Simulation summary

According to linear response in r2SCAN, B3V in R-3m, #166 (spin-orbit: if heavy) has an electron-phonon coupling constant λ of 0.56.

According to linear response in r2SCAN, As2Ba2HfLa2O8Ru2Sc2 in I4/mmm, #139 has an electron-phonon coupling constant λ of 0.64.

At the linear response in PBEsol level, C3OSc3Zr in Pm-3m, #221 shows an electron-phonon coupling constant λ of 0.44.

At the linear response in r2SCAN level, Sc8O7 in R-3m shows an electron-phonon coupling constant λ of 1.22.